Simulation summary

AgAuBiCu (P3m1) was studied in AM05, where its density of states within about 0.2 eV of the Fermi level equals 0.362 states/eV per atom.

Within vdW-DF-cx, CoNiPt2 (Cmmm) is found to have a density of states within about 0.2 eV of the Fermi level of 1.294 states/eV per atom, a mean Fermi velocity of 2.957 10⁵ m/s, a spin polarisation near the Fermi level of -57.98 % and a largest spin moment on one atom of 1.785 μB.

Within WC, rutile NbO2 (P42/mnm) is found to have a density of states within about 0.2 eV of the Fermi level of 0.516 states/eV per atom.

Co3GeSi2 (Cmmm) (-2% equibiaxial strain in (010)) was studied in vdW-DF, where its density of states within about 0.2 eV of the Fermi level equals 0.813 states/eV per atom, its spin polarisation near the Fermi level equals -29.18 % and its largest spin moment on one atom equals 0.364 μB.

InNaO (P4/mmm) (+1.5% biaxial strain in the (110) plane) was studied in PBEsol, where its density of states within about 0.2 eV of the Fermi level equals 0.221 states/eV per atom, its energy relative to the unstrained cell equals 3.427 meV/atom and its mean in-plane stress, positive in tension equals 2.292 GPa.

N5Ti3Zr2 (R-3m) was studied in PBE, where its density of states within about 0.2 eV of the Fermi level equals 0.391 states/eV per atom.

Within WC+SOC, SiW (P-6m2) is found to have a density of states within about 0.2 eV of the Fermi level of 0.321 states/eV per atom and a mean Fermi velocity of 4.588 10⁵ m/s.

Within PBEsol, PtSe4Sn (P2/m) (under 6 GPa pressure) is found to have a density of states within about 0.2 eV of the Fermi level of 0.184 states/eV per atom.